crystal  symmetry  system  theory  remark  result
AgCu7  P-6m2  pressure: 3 GPa  vdW-DF  -  electronic density of states near the Fermi level (within about 0.2 eV) 0.289 states/eV per atom
ordered CsCuCdSe1.5S0.5  Cm  +1.5% axial strain in the [100] direction  M06-SX  -  calculated bandgap energy 3.06 eV
MnFe6Ge6  P6/mmm  -  PET-OMat-S (machine-learned potential)  -  ΔEf -0.10 eV per atom
Hf3TiO8  I-42m  -  RPA@r2SCAN  -  ΔEf -3.59 eV per atom
Nb5Ir7  Pmm2  -  DFT-LDA  doubtful: the average over energy may be far from the value at the Fermi level itself, and can even change the other way  electronic density of states near the Fermi level (within about 0.4 eV) 0.828 states/eV per atom
Y2HgAl  P4/mmm  same cell size and shape as Y2ZnAl  HSE12  -  electronic density of states near the Fermi level (within about 0.2 eV) 0.266 states/eV per atom; mean magnitude of the group velocity on the Fermi surface 6.987 10⁵ m/s
CsHI2  I4/mcm  -1% axial strain in the [100] direction  r²SCAN  -  direction-averaged hole mass mh (harmonic mean) 1.135 m0; strain energy per atom 0.141 meV per atom; longitudinal stress in uniaxial tension (+) or compression (−) -0.106 GPa
Sc3CoIn2  P4/mmm  -  WC  doubtful: it includes the strain energy of another functional's geometry  ΔEf -0.48 eV per atom
Mg5STe4  Imm2  -  Hartree-Fock  -  calculated lowest direct bandgap 8.566 eV
MnSnCl6  P312  -  PBEsol+U+SOC  not the ground state  magnetic moment 0.62 μ_B/atom
In4ZrTe4  P-1  +1% uniaxial strain along [001]  GGA-PBEsol  -  longest In bond length in the first coordination shell 3.916 Å; average strain perpendicular to the loading direction -0.221 %
Mn3HgS2Se2  R3m  -  SevenNet-0 (machine-learned potential)  -  bulk modulus 52 GPa